First-principles data

formula; space group; case; method; remark; result
layered hexagonal phase of GaN containing magnesium at 16.7% and tantalum at 8.33% of the cation sites, constrained to stay flat; -; cell and ions relaxed to zero stress, single Ga36Mg8Ta4N48 SQS cell; r2SCAN+rVV10; -; "volume per cation site 22.53 Å³; c/a ratio 1.341"
intermediate in the aqueous oxidation of the Ge-Ge bond of GeH(GeH3)(OH)-GeH3 (a cluster model of germanium) by H2O2 with HF; -; "3 further explicit waters, etchant at 1 mol/L, its parts already together, multistep oxidation; at this point: adduct"; ωB97M-V/SMD//B3LYP-D4; -; "Ge-Ge Wiberg bond order (bond to the leaving group) 0.97; intrinsic atomic orbital charge on the central Ge 0.52 e; intrinsic atomic orbital charge on the leaving Ge 0.29 e"
As vacancy near the interface of pseudomorphic Al0.25Ga0.75As on GaAs(001); -; d = 3.5 Å from interface 1 into GaAs, NN: 4 Ga; TASK; "one site in one model; the defect moves or rebonds away from this site; not converged with the cell's size; the same calculation in HSE06 missed its lab check"; "effective correlation energy U (charge -1) 0.42 eV; effective correlation energy U (charge -2) -0.42 eV"
wurtzite aluminium nitride; P6_3mc; substitutional titanium on the aluminum site (TiAl), -1 charge state with 2 unpaired e⁻; r2SCAN; -; "on-site force constant of Ti (softest direction) 6.9 eV/Å²; on-site force constant of Ti (intermediate direction) 20.4 eV/Å²; on-site force constant of Ti (stiffest direction) 20.4 eV/Å²"
cubic boron nitride (BN); F-43m; hydrogen interstitial defect paired with a vacancy on the nitrogen sublattice (H_i–V_N), defect charge 0, point group C3v; HSE06 at r2SCAN's lattice; -; bond length H-B (at the defect) 1.109 Å
cubic AlOs; Pm-3m; vacancy-assisted scandium migration, substitutional on the Al site, paired with an Al vacancy, chemical potentials limited by the elemental phases or spontaneous vacancy formation, competing compounds neglected; r2SCAN; "this method missed its lab check; an upper bound; diffusion in real samples may be far faster"; "activation energy of diffusion with equilibrium vacancies (Os-rich) 6.19 eV; activation energy of diffusion with equilibrium vacancies (Al-rich) 7.08 eV"
initially bare cubic TaN(100), then modified (N replaced by 3 F: 5.2 per nm²); -; recoil ejection of F from the surface, outward normal impulse on an outermost fluorine atom bound to the surface via 2 tantalum neighbors, recoil energy 6.396 eV, one trajectory in a 0.77 nm² simulation cell at 0 K; r2SCAN molecular dynamics; the fragment may still share charge with the slab where its flight was stopped; "rise of the F (at 6.85 fs) 0.54 Å; rise of the F (at 14.51 fs) 1.07 Å; rise of the F (at 21.83 fs) 1.51 Å; rise of the F (at 31.92 fs) 2.04 Å; rise of the F (at 43.36 fs) 2.58 Å; rise of the F (at 53.7 fs) 3.02 Å"
bare Ta(110); -; ordered monolayer of the thiol C18H38S (R-SH → RS* + ½ H2, R = octadecyl), 3.72 molecules per nm², 2 per cell; rev-vdW-DF2; not checked against measurements; "reaction energy per molecule (from the uncoated surface and the gas, negative if favourable) -4.30 eV; reaction energy per area (from the uncoated surface and the gas, negative if favourable) -16.0 eV/nm²; work function of the uncoated surface 4.99 eV"